[WC] VCo3 (Pm-3m) (remark: without LO-TO splitting): highest phonon wavenumber at q = 0 (without LO–TO splitting) = 274 cm^-1